DFT results

PBEsol gives AgCuCl<sub>2</sub> (space group P4/mmm) (cell parameters taken from NaAgCl<sub>2</sub>) (remark: doubtful) a density of states within about 0.2 eV of the Fermi energy of 0.059 states/eV per atom.

PBEsol gives In3Al2As5 (space group R3m) (+1% biaxial strain in the (0001) plane) a computed energy band gap of 0.18 eV.

PBE gives GaBaAgF<sub>6</sub> (space group P312) an elastic stiffness coefficient c<sub>33</sub> of 53.24 GPa and an elastic stiffness coefficient c<sub>44</sub> of 22.67 GPa.

PET-OMat-S (machine-learned potential) gives CoCuGa2 (space group Pmn21) a G<sub>H</sub> of 40.36 GPa and a Hill-averaged Young's modulus of 108.6 GPa.

MS2 gives Li<sub>6</sub>NBr<sub>3</sub> (space group Fm-3m) (remark: doubtful: it includes the strain energy of another functional's geometry) a formation energy of -1.11 eV/atom.

PBEsol predicts that NaSb2 (space group Fd-3m) (remark: doubtful) has a formation energy of -0.10 eV/atom.

PET-OMat-S (machine-learned potential) predicts that Ti4Al3Ru (space group Im-3m) (remark: without LO-TO splitting) has a highest optical phonon frequency at Γ of 365 1/cm.

PBE gives CrTiHf<sub>2</sub>N<sub>4</sub> (space group P2/m) ((100)-plane biaxial strain: +3%) a V/N of 10.9 Å3/atom.